Simulation summary

Ta2PdS6 [C2/m] by r2SCAN+rVV10 -> density of electronic states g(E) within roughly 0.4 eV on either side of the Fermi level 0.100 states/eV per atom
NbMo3S8 [Pmm2], neutral S vacancy defect (Vac(S)) (site 4 of 4), calculated in a cell of 24 atoms by r²SCAN -> density of electronic states g(E) within roughly 0.4 eV on either side of the Fermi level 0.308 states/eV per atom
AgCuAs2Te2 [Pmn21] by PBEsol -> density of electronic states g(E) within roughly 0.4 eV on either side of the Fermi level 0.248 states/eV per atom
CoNi3Si2 [Pmc21] by r²SCAN -> density of electronic states g(E) within roughly 0.4 eV on either side of the Fermi level 0.488 states/eV per atom